r2SCAN gives Rh1 Ru3 Zr4 (#38) a density of states N(E) averaged over approximately EF ± 0.4 eV of 0.555 states/eV per atom.
HISS predicts that a (100)-oriented Fr1 H5 Rb4 surface (#71) (6.4 Å slab) has a calculated band-gap energy of 2.92 eV.
r²SCAN+SOC predicts that Sn_Ga (12-fold site) in Ag1 Ga6 (#123) (1 out of 24) has a ΔE_sub of 0.43 eV.
rVV10 gives the (10-10) surface of Rb2CdSnCl6 (R-3) (6.6 Å film) a calculated band-gap energy of 2.49 eV.
r2SCAN predicts that wurtzite MnTe (P63mc) (remark: not the ground state) has a total magnetic moment per atom of 2.50 μB/atom.
PET-OMat-S (machine-learned potential) predicts that Cl_Te (site 2 of 3) in a sheet of Ta2 Te3 (1 out of 18) has a ΔE_sub of -1.12 eV.
HISS gives a (110)-oriented Cu1 Fe4 Hf5 surface (#123) (8.7 Å slab) a density of states N(E) averaged over approximately EF ± 0.2 eV of 0.395 states/eV per atom and a maximum spin magnetic moment on a single atom of 2.671 μB.
HSE06 predicts that Si_P (site 1 of 2) in ordered AlP0.5As0.5 (#146) (1 out of 8) (remark: doubtful: it includes the strain energy of another functional's geometry) has a ΔE_sub of 2.26 eV.
PBEsol predicts that Au4 Cu2 Li3 (#12) has a bulk modulus of 101 GPa.
r2SCAN predicts that Co7 Rh3 (#38) has a total magnetic moment per atom of 1.54 μB/atom.
HISS+SOC gives a (010)-oriented B1 Rh2 surface (#62) (7.5 Å slab) (remark: doubtful: it includes the strain energy of another functional's geometry) a surface energy σ of 1.99 J/m².
r2SCAN predicts that Ga1 Ge3 Te4 Y8 (#166) has a density of states N(E) averaged over approximately EF ± 0.4 eV of 0.393 states/eV per atom.